First-principles data

wurtzite gallium nitride (space group P6_3mc, #186), Cd–F complex (CdGa–FN)
functional: HSE
remark: shallow levels aren't counted
highest charge state in which the defect is stable: 1 e
most negative stable charge state: -1 e

monoclinic hafnium oxide, F–Nb complex (FO–NbHf)
functional: HSE
remark: shallow levels aren't counted
highest charge state in which the defect is stable: 2 e

4H-silicon carbide, N–O complex (N(C)–O(i))
functional: HSE
remark: shallow levels aren't counted
highest charge state in which the defect is stable: 1 e
most negative stable charge state: -1 e

α-Al2O3 (space group R-3c), Mg on Al's site
functional: HSE
remark: shallow levels aren't counted
highest charge state in which the defect is stable: 1 e
most negative stable charge state: -1 e

diamond cubic silicon (space group Fd-3m, #227), Al–O complex (Al(Si)–O(i))
functional: HSE
remark: shallow levels aren't counted
highest charge state in which the defect is stable: 1 e
most negative stable charge state: -1 e